Mg3Sr4 [P6/mmm] was studied in vdW-DF3-opt2, where its N(E) within ~0.4 eV of E_F equals 1.127 states/eV per atom.

The (11-20) surface of IrRh2Ni2Al5 [R3m] (8.3 Å film) was studied in HSE12s, where its calculated band gap equals 0.00 eV.